[PBEsol] MgCdGe2P4 (No. 82): calculated lowest direct band-gap energy E_dir = 1.320 eV
[evGW0@r2SCAN] Rb2NaScCl6 (Fm-3m): calculated lowest direct band-gap energy E_dir = 8.136 eV, median energy of optical excitations = 14.60 eV
[evGW0@r2SCAN] α-beryllium monoxide, +2% uniaxial strain along [1-100]: calculated lowest direct band-gap energy E_dir = 11.02 eV; vs expt.: unstrained BeO (P63mc): band gap 10.5 eV
[HSE03] CaHg2Zn2Se5 (No. 119): calculated lowest direct band-gap energy E_dir = 1.252 eV